First-principles data

- Li2SiSe3 [No. 44]: HSE (remark: without LO-TO splitting) top optical phonon 487 cm⁻¹
- AlGa2ScN4 [No. 65], (010) plane strained biaxially by +2%: PBEsol on HSE06 bands+SOC electron mobility at 300 K (mean over directions) 577.2 cm²/(V s), electron mobility at 300 K (in the strained plane, on average) 541.9 cm²/(V s), electron mobility at 300 K (normal to the strained plane) 647.9 cm²/(V s)
- MoNbSe3Te [No. 156]: rVV10 spin polarisation near the Fermi level -0.03 %, shear modulus (Hill average) 22.12 GPa, Young's modulus (Hill average) 56.79 GPa, elastic constant C11 119.7 GPa, elastic constant C12 39.77 GPa, elastic constant C13 13.99 GPa
- GaAlY6N2 [No. 225]: HISS volume 21.3 Å³ per atom
- Ag2SiSe3 [No. 36]: DD-r²SCANH theoretical band gap 1.71 eV
- Bi2S2Se [No. 166]: PET-MAD-S 1.6+D3(BJ) (machine-learned potential) shear modulus (Hill average) 19.00 GPa, Young's modulus (Hill average) 48.45 GPa, elastic constant C11 77.23 GPa, elastic constant C12 24.19 GPa, elastic constant C13 22.56 GPa, elastic constant C33 42.86 GPa
- MgCa2NAs [No. 123]: HSE energy of formation -1.05 eV per atom
- K2PbHgCl6 [R3]: LAK volume 31.1 Å³ per atom
- Sn2Ag2AuSb [No. 166]: HSE theoretical band gap 0.00 eV
- HgSnSe2 [No. 186]: r²SCAN+rVV10 volume 30.4 Å³ per atom
- 1T-palladium diselenide [No. 164], +1.5% [0001]/[1-100] shear strain: PET-OMat-S (machine-learned potential) energy relative to the unstrained cell 0.048 meV/atom, shear stress 0.120 GPa
- RhCoPd2As2 [P-4m2]: PET-OMat-S (machine-learned potential) bulk modulus 156 GPa
- AlCuMg [No. 107]: GGA-PBEsol lowest optical phonon at the zone centre (negative if imaginary) 183.2 cm⁻¹
- Sc3Cu3SeS5 [No. 157]: SOGGA (remark: doubtful: it relaxed to a cell whose proportions differ from the given one's by over 8%) hole mass (harmonic mean over directions) 0.483 m_e
- Au3V [No. 139]: HSE (remark: not the ground state) net moment 0.68 μB per atom
- In2BiSbS6 [Pmn21]: HSE lattice constant a 3.888 Å, lattice constant b 9.378 Å, lattice constant c 13.64 Å, density 5.027 g/cm³, mean distance to the nearest neighbour 2.550 Å, shortest distance from S to its first shell of neighbours 2.461 Å
- Zr4AsN2S [No. 187]: GGA-PBEsol volume 15.0 Å³ per atom
- InBN2 [No. 115], +3% [001] uniaxial strain: r²SCAN volume 10.1 Å³ per atom
- TiRu5Si4 [No. 123]: GGA-PBEsol lowest optical phonon at the zone centre (negative if imaginary) 64.08 cm⁻¹, resistivity from phonons at 300 K (in the basal plane) 8.524 μΩ cm, resistivity from phonons at 300 K (along c) 23.20 μΩ cm, electron-phonon coupling constant λ 0.208, electrons' mean free path at 300 K 20.53 nm
- GaInLi2Te4 [No. 82], at 8 GPa: r²SCAN lowest optical phonon at the zone centre (negative if imaginary) 25.82 cm⁻¹
- silicon (Si) [No. 12]: B3LYP theoretical smallest direct gap 1.763 eV [observed: Si (Fd-3m): smallest direct gap 3.5 eV (approximate value)]
- Cu4Mg4As3P [No. 107]: HSE energy of formation -0.48 eV per atom
- Ca3SSe2 [No. 71]: DFT-LDA energy of formation -2.19 eV per atom
- SnGeSSe [Pmmn], at 1.5 GPa: DFT-LDA volume 21.7 Å³ per atom